Computed values

With HSE06 on r2SCAN geometries, we obtain for Si-site Cr at an a-type TED in SiC (space group P6₃mc) (4H crystal, dislocation running along [0001], b = 1/3⟨11-20⟩, plane of glide (1-100), energetically preferred core of those found, line coverage of one defect per 10.1 Å) (remark: the same calculation in r2SCAN missed its lab check in Si; may not be converged with the cell's size; a better reconstructed core would probably bind less) a binding energy to the dislocation (positive if they attract, Fermi level at mid-gap, charge -1 at the core and 0 in the bulk) of 2.52 eV, a binding energy to the dislocation (positive if they attract, charge 0) of 2.21 eV and a binding energy to the dislocation (positive if they attract, charge -1) of 3.29 eV. Calculations on the reaction O-H* + O-Ga(NMe2)2* → (O)2Ga(NMe2)* + HNMe2 (later ligand exchange; following O-H* + Ga(NMe2)3 → O-Ga(NMe2)2* + HNMe2; the grafted Ga is bonded to one O and one OH of the surface) on amorphous SiO2 with 4.1 OH per nm² (1.45 nm² cell) with r2SCAN+rVV10 (remark: one patch of a glass that a learned potential made; the starting surface has a lower form; charges from the smooth valence density) yield a Bader charge of the reacting Ga atom at the transition state of 1.77 e and a Bader charge of the reacting N atom at the transition state of -1.24 e. Calculations on an O atom (bonded to 1 Ti at 1.99 Å and 2 Hf at 2.00 to 2.21 Å; 3.2 Å from the defect's centre; 1.9 Å into the monoclinic HfO2(001) from the electrode's outer plane) at C on O's site (1.5 Å outside the electrode's outer plane) in a stack of monoclinic HfO2(001) between Ti3AlC(001) electrodes with r2SCAN ΔSCF (remark: atoms' shifts narrowly missed their lab check; one small model of the interface; atoms move off their sites; the stack's own moments are left out; the shift's zero is unsure by a few tenths of an eV) yield a core-level O 1s binding-energy shift (relative to the mean line 3 to 5.5 Å from the metal in the monoclinic HfO2(001) without the defect) of -1.11 eV. Calculations on an O atom (bonded to 3 Ga; 3.45 Å from the defect) at interstitial H (charge -1; as a hydroxyl; nearest metals Ga at 2.4 Å, Ga at 2.5 Å, In at 2.6 Å, Ga at 2.7 Å and In at 2.9 Å) in amorphous oxide with a metal composition of In:Ga:Zn = 2:3:1 with r2SCAN (remark: not checked against measurements; a learned potential made the glass; it may ionize in a larger cell; metals trap two of the electrons, and in HSE06 such forms are almost never as stable as charge +1; without the cell's charged background, about 0.2 eV higher per unit of positive charge; with the core hole its sign may differ) yield an initial-state O 1s binding-energy shift (relative to its element's mean in the defect-free film) of -0.09 eV and an initial-state O 1s binding-energy shift (relative to the same atom without the defect) of 0.04 eV. With one-shot HSE06 on r2SCAN+rVV10 orbitals and geometries, we obtain for an unsupported ultrathin film of rutile-phase SnO₂ (P42/mnm) consisting of 3 cation planes parallel to (101) (nothing adsorbed on either face) (remark: this method missed its lab check; the k-mesh can miss a band edge) an ionisation energy (from the bulk band edge, mean of both faces) of 8.79 eV. Calculations on Ge-site Si adjacent to Ge-site Ga (Si_Ge–Ga_Ge) in rutile GeO₂ (charge -1, atom: Ga with 6 O at 1.95 Å, part of the defect) with r2SCAN yield a Bader charge of Ga (ground state) of 2.04 e. Calculations on the reaction Co(acac)2(g) + 2 SiH2Cl2(g) → CoSi2(s) + 2 CH3CCH(g) + 2 HCHO(g) + 2 CO(g) + H2(g) + 4 HCl(g) (acac: acetylacetonate) with ωB97M(2) with measured sublimation enthalpies and rev-vdW-DF2's formation energy of the solid (remark: the same calculation in ωB97M-V missed its lab check) yield a reaction enthalpy at 298 K of 8.70 eV. With HSE06, we obtain for a regular Si-Si bond adjacent to the SiO₂-on-relaxed-Si₀.₂₅Ge₀.₇₅(001) interface (0.7 Å into the Si0.25Ge0.75 from interface 2, total charge 0, reaction: Si-Si + H2O → Si-OH + H-Si) (remark: one path at one site in one model; the bonds that change differ from those named; the reactants have a lower arrangement; not checked against measurements) an energy of the initial state relative to the neutral site alone and H2O in the gas of 0.23 eV. Calculations on Be migration by the vacancy mechanism in Mo2C (space group Pbcn) (on Mo's site, paired with a vacancy of Mo, axes a < c < b) with r2SCAN (remark: not checked against measurements; activation energies built on it missed their lab check) yield a migration barrier (along [001]) of 2.45 eV, a upper bound on the migration barrier (within the (010) plane) of 2.79 eV, a upper bound on the migration barrier (in all three dimensions) of 2.88 eV and a top of the highest hop in which the guest moves (above the lowest guest-vacancy pair) of 1.17 eV. Calculations on a Ga atom (neighbours O at 1.80, 1.85 and 1.86 Å; nearest metal Zn at 2.81 Å; 1.59 Å from the defect) with the most spin in its sphere at an O vacancy with one H 2.0 Å away (charge 0; as H on metal; the missing O was bonded to 2 Ga and 1 Zn; the metals nearest to the vacant site are Ga at 1.6 Å, Zn at 2.1 Å, Ga at 2.3 Å, Ga at 3.1 Å and Zn at 3.1 Å) in amorphous oxide with a metal composition of In:Ga:Zn = 1:2:1 with HSE06 on r2SCAN geometries (remark: a learned potential made the glass; this form is never the stable one in HSE06) yield a net s spin on the atom (in its PAW sphere) of 0.080 electrons, a net p spin on the atom (in its PAW sphere) of 0.112 electrons and a net d spin on the atom (in its PAW sphere) of 0.013 electrons. Calculations on an O atom (bonded to 3 Ga; 2.60 Å from the defect) at an O vacancy with one H 3.0 Å away (charge -1; as H on metal; the missing O was bonded to 2 Ga and 2 Zn; the metals nearest to the vacant site are Ga at 1.1 Å, Ga at 1.7 Å, Zn at 2.5 Å, Ga at 3.2 Å and Zn at 3.4 Å) in a-GaZnO (Ga:Zn = 2:1) with r2SCAN (remark: such values missed their lab check; a learned potential made the glass; metals trap two of the electrons; includes a lasting rearrangement of the glass) yield a quadrupole coupling C_Q of ¹⁷O of 5.38 MHz and a field-gradient asymmetry η of 0.43. Calculations on the splitting of surface-bound N₂O into surface-bound N₂ and one oxygen adatom on ruthenium (0001) precovered with methylcyclopentadienyl at an areal density of 1.9 nm⁻² (supercell area of 1.59 nm²) with r2SCAN+rVV10//rev-vdW-DF2 (remark: the same calculation in rev-vdW-DF2 missed its lab check on clean surfaces' barriers; the clean surface's value is doubtful; the clean surface's cell may differ in width) yield an energy of the transition state less that on the clean surface, both relative to the gas of 0.05 eV. Calculations on vacancy-mediated migration of In in Hf (space group P6₃/mmc) (replacing hafnium, with a hafnium-site vacancy as its partner) with optB86b-vdW on r2SCAN geometries (remark: not checked against measurements) yield a migration barrier (within the (001) plane) of 0.92 eV, a upper bound on the migration barrier (in all three dimensions) of 1.01 eV, a top of the highest hop in which the guest moves (above the lowest guest-vacancy pair) of 0.92 eV and a solute-vacancy binding energy (positive if they attract) of 0.09 eV. With HSE06 at r2SCAN's lattice, we obtain for O-site N adjacent to O-site N (N_O–N_O) in A-type La₂O₃ (q = +3, O (4-fold) site, C2h symmetry) a bond length N-N (at the defect) of 1.169 Å. Calculations on the band of the rock of CH3 bonded to Si (the highest in wavenumber of 4 such; 3 modes per cell) at the reacting site after the step N-H* + SiMe3(NMe2) → N-SiMe3* + HNMe2 on amorphous Si3N4 with 4.3 NH2 and 4.3 NH per nm² (1.2 nm² cell) with r2SCAN+rVV10 (remark: one small patch, and a learned potential made the glass; the product may have lower forms) yield a share of the named motion in the band of 63 %. With r2SCAN, we obtain for a Zn atom (bonded to 4 O; 3.97 Å from the defect) at an O vacancy (charge 0; the missing O was bonded to 1 In and 2 Zn; nearest metals Zn at 1.6 Å, Zn at 1.7 Å, In at 1.8 Å, Zn at 2.8 Å and In at 3.0 Å) in amorphous oxide with a metal composition of In:Ga:Zn = 1:1:4 (remark: not checked against measurements; a learned potential made the glass; with the core hole its sign may differ) an initial-state Zn 1s binding-energy shift (relative to its element's mean in the defect-free film) of 0.13 eV and an initial-state Zn 1s binding-energy shift (relative to the same atom without the defect) of -0.14 eV.